{"compound": "wurtzite AlN with Mg on 16.7% of the cation sites and Si on 16.7% of the cation sites", "system": "(0001) film at +1% biaxial strain, one quasi-random Al32Mg8Si8N48 cell, uniform polarization reversal through the layered hexagonal structure", "method": "r²SCAN+rVV10", "volume per cation site (at the transition state) [Å³]": 18.76, "c/a ratio (at the transition state)": 1.389, "calculated band gap (at the transition state) [eV]": 3.55}
{"compound": "antipolar orthorhombic (Pbca) ZrO2 with Zn on 6.25% of the cation sites and Mo on 6.25% of the cation sites", "system": "stress-free, one quasi-random Zr28Zn2Mo2O64 cell", "method": "r²SCAN+rVV10", "volume per cation site [Å³]": 33.25}
{"compound": "NaCl-type AlN with 16.7% Be and 16.7% Ti substitution on the cation sublattice", "system": "fully relaxed Al32Be8Ti8N48 supercell, one special quasi-random structure", "method": "r²SCAN+rVV10", "volume per cation site [Å³]": 16.72}
{"compound": "wurtzite Al0.67Sc0.33N with Ca on 2.08% of the cation sites and Ti on 2.08% of the cation sites", "system": "stress-free, one quasi-random Al30Sc16TiCaN48 cell, lowest unconstrained path found for polarization reversal in 48 formula units", "method": "r²SCAN+rVV10", "volume per cation site (at the transition state) [Å³]": 22.12, "c/a ratio (at the transition state)": 1.247, "calculated band gap (at the transition state) [eV]": 1.81}
{"compound": "HfO2 + 6.25 at.% Sc + 3.12 at.% Mo (cation basis), orthorhombic Pbca, antipolar", "system": "fully relaxed Hf29Sc2MoO64 supercell, one special quasi-random structure", "method": "r²SCAN+rVV10", "volume per cation site [Å³]": 32.73}
{"compound": "GaN (wurtzite), Zn content 8.33% and Si content 8.33% of cation sites", "system": "(0001) film, +2% biaxial strain, Ga40Zn4Si4N48 SQS cell, homogeneous polarization switching via the h-BN-like structure", "method": "r²SCAN+rVV10", "volume per cation site (at the transition state) [Å³]": 21.69, "c/a ratio (at the transition state)": 1.493, "calculated band gap (at the transition state) [eV]": 1.99}
{"compound": "Pca2₁ Hf0.5Zr0.5O2 with 6.25% Sn on the cation sites", "system": "(001)-oriented film at -2% epitaxial strain, biaxial, one Hf15Zr15Sn2O64 special quasirandom structure, uniform switching through the Pbcm phase, oxygen ions passing through the cation planes", "method": "r²SCAN+rVV10", "volume per cation site (at the transition state) [Å³]": 32.18, "calculated band gap (at the transition state) [eV]": 4.48}
{"compound": "AlN (wurtzite), Mg content 8.33% and V content 4.17% of cation sites", "system": "σ = 0, Al42Mg4V2N48 SQS (one configuration), homogeneous P reversal, wurtzite → h-BN-like → inverted wurtzite", "method": "r²SCAN+rVV10", "volume per cation site (at the transition state) [Å³]": 20.01, "c/a ratio (at the transition state)": 1.312, "calculated band gap (at the transition state) [eV]": 0.62}
{"compound": "polar orthorhombic (Pca21) HfO2 with Ba on 3.12% of the cation sites and Nb on 6.25% of the cation sites", "system": "zero external stress, single Hf29Nb2BaO64 SQS cell, concerted ferroelectric switching by O migration across the cation layers via Pbcm", "method": "r²SCAN+rVV10", "volume per cation site (at the transition state) [Å³]": 32.88, "calculated band gap (at the transition state) [eV]": 3.46}
{"compound": "polar orthorhombic (Pca21) Hf0.5Zr0.5O2", "system": "(011) film at +1% biaxial strain, one quasi-random Hf16Zr16O64 cell, lowest unconstrained path found for polarization reversal in 32 formula units", "method": "r²SCAN+rVV10", "remark": "the saddle is unconfirmed", "volume per cation site (at the transition state) [Å³]": 33.29, "calculated band gap (at the transition state) [eV]": 4.72}
{"compound": "rs-Zn0.67Mg0.33O with 4.17% Si and 4.17% charge-compensating vacancies on the cation sites", "system": "fully relaxed Zn28Mg16Si2O48 supercell, one special quasi-random structure", "method": "r²SCAN+rVV10", "volume per cation site [Å³]": 18.75}
{"compound": "AFE Pbca ZrO2 containing substitutional C (1.56% of anion sites) and compensating O vacancies (1.56% of O sites)", "system": "Zr32CO62 cell at its equilibrium lattice parameters", "method": "r²SCAN+rVV10", "volume per cation site [Å³]": 33.86}
{"compound": "ferroelectric orthorhombic (Pca2_1) ZrO2 with 1.56% uncompensated oxygen vacancies (per O site)", "system": "clamping: polar-phase (111) plane at -2% biaxial strain, orientation: lowest in energy for this phase, cell: Zr32O63", "method": "r²SCAN+rVV10", "volume per cation site [Å³]": 33.04, "mean in-plane stress (positive if tensile) [GPa]": -8.3}
{"compound": "Pca2₁ Hf0.5Zr0.5O2 with 12.5% Ti on the cation sites", "system": "(001)-oriented film at +2% epitaxial strain, biaxial, one Hf14Zr14Ti4O64 special quasirandom structure, uniform switching through the Pbcm phase, oxygen ions passing through the cation planes", "method": "r²SCAN+rVV10", "volume per cation site (at the transition state) [Å³]": 32.88, "calculated band gap (at the transition state) [eV]": 3.09}
{"compound": "wurtzite AlN with Mg on 16.7% of the cation sites and Zr on 16.7% of the cation sites", "system": "(0001) film at +1% biaxial strain, one quasi-random Al32Mg8Zr8N48 cell, lowest unconstrained path found for polarization reversal in 48 formula units", "method": "r²SCAN+rVV10", "volume per cation site (at the transition state) [Å³]": 23.24, "c/a ratio (at the transition state)": 1.527, "calculated band gap (at the transition state) [eV]": 2.16}
{"compound": "GaN (wurtzite), Ca content 8.33% and Zr content 8.33% of cation sites", "system": "(0001) film, 0% biaxial strain, Ga40Ca4Zr4N48 SQS cell, homogeneous polarization switching via the h-BN-like structure", "method": "r²SCAN+rVV10", "volume per cation site (at the transition state) [Å³]": 23.15, "c/a ratio (at the transition state)": 1.535, "calculated band gap (at the transition state) [eV]": 1.94}
{"compound": "indium-doped GaN, hexagonal BN-like polymorph with planarity enforced, 16.7% cation-site doping", "system": "film constrained in plane to the (0001) net of the wurtzite phase, equibiaxial strain 0%, alloy modeled by one Ga40In8N48 SQS", "method": "r²SCAN+rVV10", "volume per cation site [Å³]": 23.48, "c/a ratio": 1.600, "mean in-plane stress (positive if tensile) [GPa]": -16.9}
{"compound": "ZrO2 in the polar orthorhombic Pca2_1 phase", "system": "(101) film at +1% in-plane biaxial strain, single-domain switching via the tetragonal structure", "method": "r²SCAN+rVV10", "volume per cation site (at the transition state) [Å³]": 34.16, "calculated band gap (at the transition state) [eV]": 4.63}
{"compound": "wurtzite ZnO with 8.33% Be on the cation sublattice", "system": "(0001) film, +3% biaxial strain, Zn44Be4O48 SQS cell, homogeneous polarization switching via the h-BN-like structure", "method": "r²SCAN+rVV10", "volume per cation site (at the transition state) [Å³]": 21.62, "c/a ratio (at the transition state)": 1.423, "calculated band gap (at the transition state) [eV]": 1.65}
{"compound": "wurtzite GaN with Gd on 33.3% of the cation sites", "system": "(0001) film at -2% biaxial strain, one quasi-random Ga32Gd16N48 cell, uniform polarization reversal through the layered hexagonal structure", "method": "r²SCAN+rVV10", "remark": "4f levels left out", "volume per cation site (at the transition state) [Å³]": 27.70, "c/a ratio (at the transition state)": 1.723, "calculated band gap (at the transition state) [eV]": 1.38}
{"compound": "layered La-doped Pca2₁ HfO2, La on 6.25% of cation sites filling adjacent cation planes ⊥ b in turn, with compensating vacancies on 1.56% of O sites", "system": "zero stress, Hf30La2O63 supercell, lowest-energy unconstrained polarization switching path found for 32 formula units", "method": "r²SCAN+rVV10", "volume per cation site (at the transition state) [Å³]": 33.99, "calculated band gap (at the transition state) [eV]": 4.48}
{"compound": "GaN (wurtzite), Li content 8.33% and Hf content 16.7% of cation sites", "system": "zero pressure, single Ga36Hf8Li4N48 SQS realization, lowest switching path found with all atoms free to move independently, 48 f.u.", "method": "r²SCAN+rVV10", "volume per cation site (at the transition state) [Å³]": 24.20, "c/a ratio (at the transition state)": 1.593, "calculated band gap (at the transition state) [eV]": 1.57}
{"compound": "polar orthorhombic (Pca21) Hf0.25Zr0.75O2 with Si on 6.25% of the cation sites", "system": "stress-free, one quasi-random Zr23Hf7Si2O64 cell, uniform polarization reversal through the tetragonal structure", "method": "r²SCAN+rVV10", "remark": "a more distorted form of the stress-free polar phase is lower", "volume per cation site (at the transition state) [Å³]": 33.72, "calculated band gap (at the transition state) [eV]": 4.41}
{"compound": "polar orthorhombic (Pca21) HfO2 with La on 6.25% of the cation sites and Nb on 6.25% of the cation sites", "system": "(001) film at -2% biaxial strain, one quasi-random Hf28La2Nb2O64 cell, uniform polarization reversal with the polar and spacer layers swapping roles", "method": "r²SCAN+rVV10", "volume per cation site (at the transition state) [Å³]": 32.86, "calculated band gap (at the transition state) [eV]": 3.55}